First-principles data

Within r2SCAN + spin-orbit coupling, holes in sillimanite (Al$_2$SiO$_5$) is found to have a thermopower at 900 K for a doping level of 1e+18 cm⁻³ of 846 uV/K, a thermopower at 900 K for a doping level of 1e+19 cm⁻³ of 648 uV/K, a thermopower at 900 K for a doping level of 1e+20 cm⁻³ of 449 uV/K and a thermopower at 900 K for a doping level of 1e+21 cm⁻³ of 252 uV/K. Within HSE06 + spin-orbit coupling, holes in Sr$_3$TeSe$_2$ [P$\bar{3}$m1] is found to have a thermopower at 900 K for a doping level of 1e+18 cm⁻³ of 594 uV/K, a thermopower at 900 K for a doping level of 1e+19 cm⁻³ of 397 uV/K, a thermopower at 900 K for a doping level of 1e+20 cm⁻³ of 211 uV/K and a thermopower at 900 K for a doping level of 1e+21 cm⁻³ of 84 uV/K. Within r2SCAN + spin-orbit coupling, holes in Sr(OH)I [Pnma] is found to have a thermopower at 900 K for a doping level of 1e+18 cm⁻³ of 783 uV/K, a thermopower at 900 K for a doping level of 1e+19 cm⁻³ of 584 uV/K, a thermopower at 900 K for a doping level of 1e+20 cm⁻³ of 386 uV/K and a thermopower at 900 K for a doping level of 1e+21 cm⁻³ of 193 uV/K. Holes in AlAgBaF$_6$ [P312] was studied in HSE06 + spin-orbit coupling (remark: The holes are so heavy that they may hop rather than move in bands, which the calculation assumes), where its thermopower at 900 K for a doping level of 1e+18 cm⁻³ equals 870 uV/K, its thermopower at 900 K for a doping level of 1e+19 cm⁻³ equals 672 uV/K, its thermopower at 900 K for a doping level of 1e+20 cm⁻³ equals 473 uV/K and its thermopower at 900 K for a doping level of 1e+21 cm⁻³ equals 273 uV/K.